{"formula": "4H-SiC", "sg": "P63mc", "case": "Mg on Si's site next to N on C's site, 4H polytype, charge 0, spin 1/2, on the hexagonal site of C and the quasi-cubic site of Si, about C1 symmetry, nucleus: Si with 4 C at 1.85 to 1.89 Å, 1.85 Å from the atom with the most spin", "xc": "PBEsol on HSE06 geometries", "remark": "the isotropic part lacks core polarization", "Si-29 contact hyperfine constant [MHz]": 17.0, "anisotropic HF interaction constant b for ²⁹Si (defined by A∥ = a + 2b) [MHz]": 0.36}